1. non-crystalline O66.67Te33.33, F_i, average over sites, Fermi level at the valence band maximum, referenced to the F2 molecule: HSE06 (remark: this method failed its lab check; a learned potential made the glass) formation energy E^f[X^q] at q = 0 -1.18 eV, formation energy E^f[X^q] at q = -1 -0.39 eV
2. amorphous AlN, Sc on Al's site, mean over sites, Fermi level at the valence band's top, against hcp Sc and fcc Al: r²SCAN (remark: the same calculation in HSE06 failed its lab check in oxides; a learned potential made the glass) formation energy E^f[X^q] at q = +1 -0.09 eV, formation energy E^f[X^q] at q = 0 -0.10 eV, formation energy E^f[X^q] at q = -1 2.70 eV
3. glassy InGaZnO4, Al interstitial (Al_i), site-averaged, E_F at VBM, μ_Al from fcc Al: r²SCAN (remark: the same calculation in HSE06 failed its lab check; a learned potential made the glass) formation energy E^f[X^q] at q = +3 -8.29 eV
4. amorphous HfAl2O5, V on Hf's site, mean over sites, Fermi level at the valence band's top, against bcc V and hcp Hf: r²SCAN (remark: the same calculation in HSE06 failed its lab check; a learned potential made the glass) formation energy E^f[X^q] at q = +1 2.36 eV, formation energy E^f[X^q] at q = 0 3.90 eV, formation energy E^f[X^q] at q = -1 6.24 eV, formation energy E^f[X^q] at q = -2 10.22 eV
5. non-crystalline Hf18.18N18.18O45.45Si18.18, O_N, site average at EF = Ev, μ values from the O2 and N2 molecules: HSE06 (remark: this method failed its lab check in oxides; a learned potential made the glass) formation energy E^f[X^q] at q = +1 -5.07 eV, formation energy E^f[X^q] at q = -1 2.14 eV
6. non-crystalline Al20La20O60, H_i, average over sites, Fermi level at the valence band maximum, referenced to the H2 molecule: r²SCAN (remark: the same calculation in HSE06 failed its lab check; a learned potential made the glass) formation energy E^f[X^q] at q = +1 -2.36 eV, formation energy E^f[X^q] at q = 0 1.55 eV, formation energy E^f[X^q] at q = -1 3.12 eV
7. non-crystalline La18.18O63.64Si18.18, Re_Si, averaged over sites, EF − Ev = 0, reservoirs hcp Re and elemental Si: r²SCAN (remark: the same calculation in HSE06 failed its lab check; a learned potential made the glass) formation energy E^f[X^q] at q = +3 0.65 eV, formation energy E^f[X^q] at q = +2 1.66 eV, formation energy E^f[X^q] at q = +1 3.57 eV, formation energy E^f[X^q] at q = 0 6.03 eV, formation energy E^f[X^q] at q = -1 9.18 eV
8. amorphous Sc2O3, Zr on Sc's site, mean over sites, Fermi level at the valence band's top, against ω-Zr and hcp Sc: r²SCAN (remark: the same calculation in HSE06 failed its lab check; a learned potential made the glass) formation energy E^f[X^q] at q = +1 -2.33 eV, formation energy E^f[X^q] at q = 0 1.56 eV, formation energy E^f[X^q] at q = -1 5.65 eV
9. non-crystalline O71.43Ta28.57, I_O, site-averaged, EF at the VBM, chemical potentials from solid I2 and O2 molecules: r²SCAN (remark: the same calculation in HSE06 failed its lab check; a learned potential made the glass) formation energy E^f[X^q] at q = +1 2.34 eV, formation energy E^f[X^q] at q = 0 5.86 eV, formation energy E^f[X^q] at q = -1 9.36 eV
10. non-crystalline Hf33.33O66.67, Va_O, average over sites, Fermi level at the valence band maximum, referenced to the O2 molecule: HSE06 (remark: this method failed its lab check; a learned potential made the glass) formation energy E^f[X^q] at q = +2 -2.81 eV, formation energy E^f[X^q] at q = +1 1.65 eV, formation energy E^f[X^q] at q = 0 5.84 eV, formation energy E^f[X^q] at q = -1 10.80 eV, formation energy E^f[X^q] at q = -2 15.64 eV
11. non-crystalline Ga40O60, In_Ga, mean over sites, Fermi level at the valence band's top, against tetragonal In and α-Ga: r²SCAN (remark: the same calculation in HSE06 failed its lab check; a learned potential made the glass) formation energy E^f[X^q] at q = +1 1.04 eV, formation energy E^f[X^q] at q = 0 1.01 eV, formation energy E^f[X^q] at q = -2 7.55 eV
12. amorphous La2O3, N on O's site, mean over sites, Fermi level at the valence band's top, against N2 molecules and O2 molecules: r²SCAN (remark: the same calculation in HSE06 failed its lab check; a learned potential made the glass) formation energy E^f[X^q] at q = +1 3.76 eV, formation energy E^f[X^q] at q = 0 5.47 eV, formation energy E^f[X^q] at q = -1 6.78 eV